1. MoCp(CO)2(NO) adsorbed on Mo(110) precovered with 4.6 H per nm², 1.75 nm² cell: rev-vdW-DF2 (remark: this method missed its lab check on clean surfaces) E<sub>ad</sub> (negative = bound) -6.08 eV
2. amorphous Al<sub>2</sub>O<sub>3</sub> with 7.2 OH/nm², reaction OH* + triazole → C2H2N3* + H2O (triazole = 1,2,4-triazole), 1.11 nm² cell, gas at 10 Pa: transition-state theory on HSE06-D3(BJ)//r2SCAN+rVV10 (remark: r2SCAN+rVV10 missed its lab check on sticking probabilities; a lower path may exist; includes a surface proton's move; one patch of a glass that a learned potential made; other bonds change too; the slab has a lower form) log10(net TOF / s⁻¹) at 150 °C, without competing reactions -1.1, log10(net TOF / s⁻¹) at 250 °C, without competing reactions 1.6, log10(net TOF / s⁻¹) at 350 °C, without competing reactions 1.8, log10(net TOF / s⁻¹) at 450 °C, without competing reactions 1.4
3. β-Si<sub>3</sub>N<sub>4</sub>, Cr<sub>Si</sub> defect, neutral, 2 unpaired electrons: DFT-HSE06 shortest Cr–N interatomic distance 1.79 Å, k<sub>stretch</sub>(Cr–N) for the nearest N 18.5 eV/Å², interatomic distance r between Cr and its 2nd–4th closest N atoms 1.83 Å, bond-stretching force constant between chromium and each of its 2nd to 4th closest nitrogen atoms 14.9 eV/Å²
4. regular Si-Ge bond near the interface of SiO2 on Ge(001), 0.2 Å into the amorphous SiO2 from interface 2, total charge 0, reaction: Si-Ge + H2 → Si-H + H-Ge: RPBE (remark: one path at one site in one model; the reactants have a lower arrangement; not checked against measurements) barrier for the forward reaction 2.04 eV, E<sub>FS</sub> − E<sub>IS</sub> 0.99 eV
5. ferroelectric orthorhombic HfO<sub>2</sub>, P<sub>O</sub> defect, on the 4a site with 3 Hf + 1 O neighbours at a mean 2.21 Å, with the pure elements as reservoirs: rev-vdW-DF2 with HSE06 band edges (remark: not checked against measurements) ΔH<sub>f</sub> (E<sub>F</sub> = E<sub>VBM</sub> + E<sub>g</sub>/2) 8.26 eV, preferred defect charge q with the electron chemical potential at mid-gap 1 e
6. clean Cu(111), reaction RuO4 → RuO4* (between the inhibitors) at a full inhibitor layer of butanoic acid (bound by nPrCOOH → C4H7O2* + ½ H2; 6.1 per nm²), 1.48 nm² cell, gas at 10 Pa: transition-state theory on optB88-vdW//r2SCAN+rVV10 (remark: not checked against measurements; from a constrained structure, not a true saddle; the adsorbed precursor is ionized, so this holds only at about one per cell; the inhibitors move aside, over an unknown barrier; the top may be a constrained point on the way into the layer; with estimated vibrations) log10 k<sub>fwd</sub> (k<sub>fwd</sub> in s⁻¹, adsorbed reactant) at 250 °C -5.5
7. Sc-doped polar orthorhombic (Pca2_1) HfO<sub>2</sub> with Sc on 6.25% of cation sites, compensating vacancies on 1.56% and uncompensated vacancies on 1.56% of the O sites, stress-free, one quasi-random Hf30Sc2O62 cell, single domain, axis 1 the long one and 3 along the polarization as counted from fluorite: r2SCAN+rVV10 e33 (clamped-ion) 0.58 C m⁻², ionic contribution to the piezoelectric coefficient e33 -1.93 C m⁻², clamped-ion C33 442 GPa
8. gas-phase dissociative electron attachment e⁻ + SiMe3(nPr) → SiMe3⁻ + nPr: B2GP-PLYP-D3(BJ)//ωB97X-D3(BJ) (remark: not checked against measurements) 0 K thermochemical limit for the reaction 2.94 eV
9. N on O's site in amorphous InGaZnO4 of low density (4.75 g/cm³), at an O site originally bonded to In at 2.11 Å, In at 2.14 Å, In at 2.26 Å, Fermi level at the conduction band minimum, against ½N2 and ½O2: HISS (remark: a learned potential made the glass; not checked against measurements, and a related check on crystals missed; one site in one model) formation energy at charge +1 6.16 eV, formation energy at charge -1 3.90 eV
10. a parallel bilayer of WS2 sliding from AbA BcB to AbA CaC stacking, at -4% biaxial strain, sites lettered from the bottom, anions in capitals: rev-vdW-DF2 (remark: the same calculation in r2SCAN+rVV10 missed its lab check; sensitive to the choice of valence shells) width of a shear stacking boundary according to the Frenkel-Kontorova model 4.93 nm
11. the reaction Ru(CH2CHCHCH2)(PhEt)* → Ru(cyclo[C(CHCH3)CHCHCHCHCH])(CH2CHCHCH2)* + H* on Ru(10-11), PhEt: ethylbenzene: r2SCAN+rVV10//rev-vdW-DF2 (remark: this method puts whole depositions too far uphill; a bond is so stretched that an adsorbate may be little more than its pieces) energy of reaction with all species adsorbed separately -0.71 eV
12. bond-breaking step that turns adsorbed AlClI<sub>3</sub> into adsorbed AlClI<sub>2</sub> plus iodine adatom on Al/Co-terminated CoAl(110): harmonic transition-state theory on rev-vdW-DF2 (remark: this method missed its lab check on barriers; the saddle is mainly another motion than the bond's breaking) log₁₀ of the forward rate constant k<sub>f</sub> (s⁻¹) at 200 °C 11.8, log₁₀ of the forward rate constant k<sub>f</sub> (s⁻¹) at 300 °C 11.9, log₁₀ of the forward rate constant k<sub>f</sub> (s⁻¹) at 400 °C 12.0
13. La,Al-codoped polar orthorhombic (Pca2_1) Hf<sub>0.5</sub>Zr<sub>0.5</sub>O<sub>2</sub> with La on 3.12% and Al on 3.12% of the cation sites and compensating vacancies on 1.56% of the O sites, stress-free, one quasi-random Hf15Zr15LaAlO63 cell, uniform polarization reversal with the polar and spacer layers swapping roles: DFT-r2SCAN (remark: the same calculation in r2SCAN+rVV10 missed its lab check; another path to the same state is lower; real films switch at far lower fields) intrinsic E<sub>c</sub> from the steepest slope of the path (forward) 10.0 MV/cm, intrinsic switching field from the maximum slope of the energy path, backward 9.8 MV/cm
14. clean W(110), H2O adsorbed on a full inhibitor layer of methanesulfonic acid (bound by MeSO3H → CH3SO3* + ½ H2; 6.1 per nm²), 1.48 nm² cell: transition-state theory on optB88-vdW//r2SCAN+rVV10 (remark: r2SCAN+rVV10 missed its lab check on layers' densities and losses; includes a rearrangement of the surface) activation energy for molecular desorption from the Arrhenius equation at 250 °C 1.30 eV, log10 k<sub>des</sub> (k<sub>des</sub> in s⁻¹) for desorption of the intact molecule at 150 °C 1.1, log10 k<sub>des</sub> (k<sub>des</sub> in s⁻¹) for desorption of the intact molecule at 250 °C 4.0, log10 k<sub>des</sub> (k<sub>des</sub> in s⁻¹) for desorption of the intact molecule at 350 °C 6.0, log10 k<sub>des</sub> (k<sub>des</sub> in s⁻¹) for desorption of the intact molecule at 450 °C 7.5
15. abstraction MoO<sub>2</sub>F<sub>2</sub>(g) + CH<sub>3</sub>(g) → MoO<sub>2</sub>F(g) + CH<sub>3</sub>F(g): transition-state theory with Eckart tunneling on PW6B95-D3(BJ)//ωB97X-D3(BJ) (remark: not checked against measurements) log₁₀[k<sub>∞</sub>(100 °C)/(cm³ molec⁻¹ s⁻¹)] -24.8, log₁₀[k<sub>∞</sub>(200 °C)/(cm³ molec⁻¹ s⁻¹)] -22.2, log₁₀[k<sub>∞</sub>(300 °C)/(cm³ molec⁻¹ s⁻¹)] -20.6, log₁₀[k<sub>∞</sub>(400 °C)/(cm³ molec⁻¹ s⁻¹)] -19.4
16. reaction Al(CH3CH(CH2)CH3)2(Cp)* → Al(CH3CH(CH2)CH3)(Cp)* + CH3CH(CH2)CH3* on Al-terminated θ-CuAl2(001): rev-vdW-DF2 (remark: this method puts whole depositions too far uphill; a bond is so stretched that an adsorbate may be little more than its pieces) energy of reaction with all species adsorbed separately -0.27 eV